First-principles data

ScRh2In (Fm-3m) was studied in SG4 (remark: without LO-TO splitting), where its highest-frequency Γ mode without LO–TO splitting equals 238 cm^-1.